HSE06 on r2SCAN geometries gives an In atom (bonded to 5 O at 2.06 to 2.45 Å) in low-density amorphous InGaZnO4 (5.24 g/cm³) (quenched sample no. 1, free of defects) (remark: such values missed their lab check, which had only other elements; a learned potential made the glass; the sign means little, as η is near 1) an indium-115 quadrupolar coupling C_Q of -247 MHz. LAK on r2SCAN geometries predicts that an In atom (bonded to 6 O; to 5 O without the defect; 3.80 Å from the defect) at interstitial H (charge +1; as a hydroxyl; nearest metals Zn at 2.4 Å, In at 2.5 Å, In at 2.6 Å, In at 2.7 Å and In at 2.7 Å) in amorphous multicomponent oxide with In, Ga and Zn cations in a mole ratio of 4:1:1 (remark: such values missed their lab check, which had only other elements; a learned potential made the glass) has an indium-115 quadrupolar coupling C_Q of 276 MHz. HSE06 on r2SCAN geometries gives an In atom (neighbours O at 2.05, 2.08, 2.16, 2.19 and 2.21 Å; nearest metal In at 3.04 Å; 2.76 Å from the defect) at an O vacancy (charge +2; the missing O was bonded to 3 In; nearest metals In at 2.2 Å, In at 2.2 Å, In at 2.8 Å, In at 3.3 Å and In at 3.6 Å) in amorphous In-Zn oxide (In:Zn = 2:1) (remark: such values missed their lab check, which had only other elements; a learned potential made the glass; includes a lasting rearrangement of the glass) an indium-115 quadrupolar coupling C_Q of 178 MHz and an electric field gradient asymmetry parameter of 0.36. LAK on r2SCAN geometries predicts that an In atom (bonded to 5 O at 2.07 to 2.18 Å) in amorphous multicomponent oxide with In, Ga and Zn cations in a mole ratio of 2:1:1 (quenched sample no. 2, free of defects) (remark: such values missed their lab check, which had only other elements; a learned potential made the glass) has an indium-115 quadrupolar coupling C_Q of 134 MHz. r2SCAN meta-GGA predicts that an In atom (bonded to 5 O; to 6 O without the defect; 3.97 Å from the defect) at an O vacancy (charge +2; the missing O was bonded to 1 In and 3 Ga; nearest metals In at 2.0 Å, Ga at 2.3 Å, Ga at 2.5 Å, Ga at 2.6 Å and Ga at 2.9 Å) in a-In-Ga-O (cation ratio In:Ga = 1:1) (remark: such values missed their lab check, which had only other elements; a learned potential made the glass) has an indium-115 quadrupolar coupling C_Q of 252 MHz and an electric field gradient asymmetry parameter of 0.83. HSE06 on r2SCAN geometries predicts that an In atom (bonded to 6 O at 2.06 to 2.61 Å) in amorphous multicomponent oxide with In, Ga and Zn cations in a mole ratio of 1:2:1 (quenched sample no. 4, free of defects) (remark: such values missed their lab check, which had only other elements; a learned potential made the glass) has an indium-115 quadrupolar coupling C_Q of -219 MHz. r2SCAN meta-GGA predicts that an In atom (bonded to 5 O; 3.99 Å from the defect) at an O vacancy holding one H (charge +1; as H on metal; the missing O was bonded to 1 In and 2 Ga; nearest metals Ga at 1.7 Å, In at 2.0 Å, Ga at 2.8 Å, Ga at 2.9 Å and Ga at 3.3 Å) in amorphous multicomponent oxide with In, Ga and Zn cations in a mole ratio of 2:3:1 (remark: such values missed their lab check, which had only other elements; a learned potential made the glass) has an indium-115 quadrupolar coupling C_Q of 153 MHz and an electric field gradient asymmetry parameter of 0.57. r2SCAN with semicore states gives an In atom (bonded to 6 O at 2.05 to 2.26 Å) in amorphous multicomponent oxide with In, Ga and Zn cations in a mole ratio of 4:2:3 (quenched sample no. 2, free of defects) (remark: such values missed their lab check, which had only other elements; a learned potential made the glass) an indium-115 quadrupolar coupling C_Q of -128 MHz. r2SCAN with semicore states predicts that an In atom (bonded to 5 O at 2.04 to 2.27 Å) in amorphous multicomponent oxide with In, Ga and Zn cations in a mole ratio of 3:1:2 (quenched sample no. 2, free of defects) (remark: such values missed their lab check, which had only other elements; a learned potential made the glass; the sign means little, as η is near 1) has an indium-115 quadrupolar coupling C_Q of -175 MHz. LAK on r2SCAN geometries predicts that an In atom (bonded to 6 O; to 5 O without the defect; 1.65 Å from the defect) at an O vacancy (charge +2; the missing O was bonded to 3 In; nearest metals In at 1.7 Å, In at 2.3 Å, In at 2.4 Å, In at 3.1 Å and In at 3.3 Å) in amorphous In-Ga-Zn oxide (In:Ga:Zn = 10:1:1) (remark: such values missed their lab check, which had only other elements; a learned potential made the glass; includes a lasting rearrangement of the glass) has an indium-115 quadrupolar coupling C_Q of 261 MHz. LAK on r2SCAN geometries predicts that an In atom (bonded to 5 O; 3.90 Å from the defect) at interstitial H (charge +1; as a hydroxyl; nearest metals Zn at 2.5 Å, Zn at 2.6 Å, In at 2.7 Å, In at 2.8 Å and Ga at 2.9 Å) in amorphous multicomponent oxide with In, Ga and Zn cations in a mole ratio of 1:1:2 (remark: such values missed their lab check, which had only other elements; a learned potential made the glass; includes a lasting rearrangement of the glass) has an indium-115 quadrupolar coupling C_Q of 241 MHz. r2SCAN meta-GGA predicts that an In atom (bonded to 5 O at 2.07 to 2.26 Å) in amorphous In-Zn oxide (In:Zn = 5:1) (defect-free, quenched sample 2) (remark: such values missed their lab check, which had only other elements; a learned potential made the glass) has an indium-115 quadrupolar coupling C_Q of -191 MHz and an electric field gradient asymmetry parameter of 0.44. r2SCAN meta-GGA gives an In atom (bonded to 6 O; 2.74 Å from the defect) (the higher in coupling of 2 such) at interstitial H (charge -1; as a hydroxyl; nearest metals Zn at 2.4 Å, Ga at 2.5 Å, In at 2.7 Å, In at 2.7 Å and In at 2.7 Å) in amorphous multicomponent oxide with In, Ga and Zn cations in a mole ratio of 2:1:3 (remark: such values missed their lab check, which had only other elements; a learned potential made the glass; metals trap two of the electrons, and in HSE06 such forms are almost never as stable as charge +1; includes a lasting rearrangement of the glass) an indium-115 quadrupolar coupling C_Q of 117 MHz and an electric field gradient asymmetry parameter of 0.75. r2SCAN meta-GGA predicts that an In atom (bonded to 5 O; 3.00 Å from the defect) at an O vacancy holding one H (charge -1; as H on metal; the missing O was bonded to 1 In and 2 Ga; nearest metals Ga at 1.7 Å, Ga at 1.9 Å, In at 2.0 Å, In at 3.2 Å and Ga at 3.2 Å) in a-In-Ga-O (cation ratio In:Ga = 3:1) (remark: such values missed their lab check, which had only other elements; a learned potential made the glass; it may ionize in a larger cell; metals trap two of the electrons, and in HSE06 such forms are almost never as stable as charge +1) has an indium-115 quadrupolar coupling C_Q of -177 MHz and an electric field gradient asymmetry parameter of 0.88. LAK on r2SCAN geometries predicts that an In atom (with a share of the trapped electrons; neighbours O at 2.17, 2.22, 2.24 and 2.52 Å; nearest metal Zn at 2.82 Å; 1.39 Å from the defect) at an O vacancy (charge 0; the missing O was bonded to 2 In and 2 Zn; nearest metals In at 1.4 Å, Zn at 2.1 Å, In at 2.7 Å, Zn at 3.2 Å and Zn at 3.3 Å) in a-In-Zn-O (cation ratio In:Zn = 1:3) (remark: such values missed their lab check, which had only other elements; a learned potential made the glass; includes a lasting rearrangement of the glass) has an indium-115 quadrupolar coupling C_Q of -264 MHz and an electric field gradient asymmetry parameter of 0.46. HSE06 on r2SCAN geometries predicts that an In atom (bonded to 6 O; 3.46 Å from the defect) at interstitial H (charge -1; as H on metal; nearest metals In at 1.9 Å, In at 1.9 Å, In at 2.8 Å, Zn at 3.0 Å and Zn at 3.2 Å) in amorphous multicomponent oxide with In, Ga and Zn cations in a mole ratio of 5:1:6 (remark: such values missed their lab check, which had only other elements; a learned potential made the glass; usually not the lowest form at this charge) has an indium-115 quadrupolar coupling C_Q of 336 MHz.